- Pr3MgIn2 in P-3m1, interstitial H: r2SCAN (remark: 4f moments left out) H–host binding energy for a single guest atom 0.35 eV, ΔV on adding one H atom -0.5 Å^3, change in the cell's net magnetic moment due to a single hydrogen interstitial 0.00 μ_B
- Eu$_2$Y in P6$_3$/mmc: r²SCAN+rVV10 atomic volume 37 Å³/atom